## fluorite-type germanium dioxide
PBE+D3(BJ) results
electronic DOS in a window of about ±0.2 eV centered on the Fermi energy: 0.022 states/eV per atom

## CrNbS₄ [P-6m2]
r2SCAN results
remark: doubtful
electronic DOS in a window of about ±0.2 eV centered on the Fermi energy: 0.459 states/eV per atom

## Fe3Rh [Fm-3m], on the lattice of Fe3Al
r2SCAN+rVV10 results
electronic DOS in a window of about ±0.2 eV centered on the Fermi energy: 0.338 states/eV per atom
average Fermi velocity: 5.248 10⁵ m/s
spin polarisation of the electronic states near the Fermi level: -27.70 %
highest spin magnetic moment among all atomic sites: 2.946 μ_B

## PtSb [P63/mmc], started as wurtzite
LAK results
remark: doubtful
electronic DOS in a window of about ±0.2 eV centered on the Fermi energy: 0.621 states/eV per atom
average Fermi velocity: 7.221 10⁵ m/s

## FeB-type titanium monosilicide, uniaxially strained by +0.8% along [010]
PBEsol results
electronic DOS in a window of about ±0.2 eV centered on the Fermi energy: 0.296 states/eV per atom
strain energy per atom: 0.474 meV/atom
uniaxial stress σ (positive in tension): 1.739 GPa

## LaTl₂ [P6₃/mmc]
RPBE results
electronic DOS in a window of about ±0.2 eV centered on the Fermi energy: 0.602 states/eV per atom

## Ti2GaAl [Pmmm], -2% biaxial strain in the (001) plane
LAK results
electronic DOS in a window of about ±0.2 eV centered on the Fermi energy: 0.682 states/eV per atom

## C₂CrHf [R-3m]
LDA results
remark: doubtful
electronic DOS in a window of about ±0.2 eV centered on the Fermi energy: 0.555 states/eV per atom
average Fermi velocity: 2.412 10⁵ m/s

## TiBiFe2O6 [R3]
PBE results
electronic DOS in a window of about ±0.2 eV centered on the Fermi energy: 0.758 states/eV per atom
spin polarisation of the electronic states near the Fermi level: 19.71 %
highest spin magnetic moment among all atomic sites: 3.359 μ_B

## FeMnNi₆ [P4/mmm]
PBE results
electronic DOS in a window of about ±0.2 eV centered on the Fermi energy: 0.723 states/eV per atom
spin polarisation of the electronic states near the Fermi level: -41.90 %
highest spin magnetic moment among all atomic sites: 3.363 μ_B

## Fe₅Ge₂MnSn₂ [Cm], under uniaxial strain of +3% in the [100] direction, other dimensions fixed
PBE+rVV10L results
electronic DOS in a window of about ±0.2 eV centered on the Fermi energy: 0.594 states/eV per atom
spin polarisation of the electronic states near the Fermi level: -5.95 %
highest spin magnetic moment among all atomic sites: 2.224 μ_B

## La3Sc [Imm2]
r2SCAN results
remark: doubtful: the average over energy may be far from the value at the Fermi level itself, and can even change the other way
electronic DOS in a window of about ±0.2 eV centered on the Fermi energy: 1.639 states/eV per atom

## FeMnO₂ [I4₁/amd]
PBE results
electronic DOS in a window of about ±0.2 eV centered on the Fermi energy: 0.703 states/eV per atom
spin polarisation of the electronic states near the Fermi level: -45.74 %
highest spin magnetic moment among all atomic sites: 4.136 μ_B

## HfTa3C4 [C2/m], -1% biaxial strain in the (100) plane
r2SCAN results
electronic DOS in a window of about ±0.2 eV centered on the Fermi energy: 0.267 states/eV per atom
strain energy per atom: 4.769 meV/atom
mean in-plane stress (negative in compression): -6.749 GPa

## B₂CoFe₂Ni [Fmm2], +1.5% isotropic strain within the (001) plane
RPBE results
electronic DOS in a window of about ±0.2 eV centered on the Fermi energy: 0.947 states/eV per atom
spin polarisation of the electronic states near the Fermi level: -35.93 %
highest spin magnetic moment among all atomic sites: 1.741 μ_B

## MoNb₃Ru₄ [Pmmm], at 10 gigapascals
r2SCAN results
electronic DOS in a window of about ±0.2 eV centered on the Fermi energy: 1.090 states/eV per atom

## CuTi [P-6m2], -2.4% isotropic strain within the (0001) plane
LDA results
electronic DOS in a window of about ±0.2 eV centered on the Fermi energy: 0.847 states/eV per atom
average Fermi velocity: 3.514 10⁵ m/s

## gamma-titanium aluminide [P4/mmm]
PBE results
electronic DOS in a window of about ±0.2 eV centered on the Fermi energy: 0.919 states/eV per atom
average Fermi velocity: 3.650 10⁵ m/s
GH: 69.85 GPa
Hill Young's modulus EH: 173.9 GPa
second-order elastic constant C11: 197.5 GPa
second-order elastic constant C12: 60.33 GPa
experiment: TiAl (γ, P4/mmm): shear modulus = 70.1 GPa, Young's modulus = 175 GPa

## NbW2CN2 [P-6m2]
r2SCAN results
electronic DOS in a window of about ±0.2 eV centered on the Fermi energy: 0.280 states/eV per atom

## Mo3Mn3Pt2 [P-6m2]
PBEsol results
electronic DOS in a window of about ±0.2 eV centered on the Fermi energy: 0.969 states/eV per atom

## ZrAl3-type Pd₃Tl, +0.5% isotropic strain within the (110) plane
PBEsol results
remark: doubtful
electronic DOS in a window of about ±0.2 eV centered on the Fermi energy: 0.364 states/eV per atom

## As₂O₂VY₂ [P-6m2], at 2.5 gigapascals
r2SCAN results
electronic DOS in a window of about ±0.2 eV centered on the Fermi energy: 0.260 states/eV per atom
spin polarisation of the electronic states near the Fermi level: 94.98 %
highest spin magnetic moment among all atomic sites: 1.889 μ_B

## niobium dioxide (NbO₂) [P4₂/mnm], in the unit cell of VO₂
r2SCAN results
electronic DOS in a window of about ±0.2 eV centered on the Fermi energy: 0.483 states/eV per atom

## CrSi2-type HfSn₂, +2.4% isotropic strain within the (0001) plane
PBEsol results
electronic DOS in a window of about ±0.2 eV centered on the Fermi energy: 0.436 states/eV per atom
mean in-plane stress (negative in compression): 4.950 GPa

## ordered Hf₀.₆Zr₀.₄N [C2/m], under biaxial strain of +4.5% in the (001) plane, other dimensions fixed
PBEsol results
electronic DOS in a window of about ±0.2 eV centered on the Fermi energy: 0.356 states/eV per atom

## CGe₃Si₄ [Amm2], uniaxially strained by +0.8% along [010]
PBE+D3(BJ) results
remark: doubtful
electronic DOS in a window of about ±0.2 eV centered on the Fermi energy: 0.111 states/eV per atom

## Co₂PdPt [P4/mmm]
SCAN results
electronic DOS in a window of about ±0.2 eV centered on the Fermi energy: 0.793 states/eV per atom
average Fermi velocity: 3.990 10⁵ m/s
spin polarisation of the electronic states near the Fermi level: -64.25 %
highest spin magnetic moment among all atomic sites: 2.174 μ_B

## CrP [P63/mmc]
r2SCAN results
electronic DOS in a window of about ±0.2 eV centered on the Fermi energy: 0.545 states/eV per atom
average Fermi velocity: 3.865 10⁵ m/s

## CuO₂Sn [P4mm]
LDA results
electronic DOS in a window of about ±0.2 eV centered on the Fermi energy: 0.409 states/eV per atom
average Fermi velocity: 3.441 10⁵ m/s

## NTaZr [P4/nmm]
r2SCAN results
electronic DOS in a window of about ±0.2 eV centered on the Fermi energy: 0.571 states/eV per atom

## N₃Nb₂Ti [Immm], uniaxially strained by -2% along [001]
PBE results
electronic DOS in a window of about ±0.2 eV centered on the Fermi energy: 0.464 states/eV per atom
strain energy per atom: 4.343 meV/atom
uniaxial stress σ (positive in tension): -6.481 GPa

## B₂FeNi [Imma]
PBEsol results
electronic DOS in a window of about ±0.2 eV centered on the Fermi energy: 0.426 states/eV per atom
spin polarisation of the electronic states near the Fermi level: -38.42 %
highest spin magnetic moment among all atomic sites: 0.806 μ_B